Computed values

We ran PET-MAD-S 1.6 (machine-learned potential) on Cu substituting for Au (site 1 of 4) in Au4In3Sn3 [P3m1] (1 in 12) and found that its substitution energy is 0.60 eV.

We ran HSE06 hybrid DFT on Ge<sub>In</sub> in Hf<sub>4</sub>In<sub>2</sub>ScN<sub>7</sub> [C2/m, No. 12] (on 1 of 4 sublattice sites) and found that its substitution energy is 0.59 eV.

We ran SevenNet-0 (machine-learned potential) on Si<sub>C</sub> in AgKCO<sub>3</sub> [Ibca, No. 73] (on 1 of 4 sublattice sites) and found that its substitution energy is -1.75 eV.

When Se<sub>S</sub> in NbCu<sub>3</sub>S<sub>2</sub>Te<sub>2</sub> [Cmm2, No. 35] (on 1 of 8 sublattice sites) is calculated with r²SCAN+rVV10, the substitution energy is 0.35 eV.

When Au substituting for Si in Hf2Si [I4/mcm] (1 in 8) is calculated with MACE-MPA-0 (machine-learned potential), the substitution energy is 1.43 eV.

When Zn substituting for Cd (site 4 of 4) in Cd4HgSeTe4 [P1] (1 in 12) is calculated with HSE06 hybrid DFT, the substitution energy is -0.04 eV.

We ran GGA-PBEsol on Ba substituting for Rb in Cs3RbBr4 [I4/mmm] (1 in 5) (remark: doubtful) and found that its substitution energy is 0.63 eV.

When K<sub>Cs</sub> in PtCs<sub>2</sub>F<sub>4</sub>Cl<sub>2</sub> [I4/mmm, No. 139] (on 1 of 8 sublattice sites) is calculated with DFT-LDA (remark: doubtful: it includes the strain energy of another functional's geometry), the substitution energy is 0.31 eV.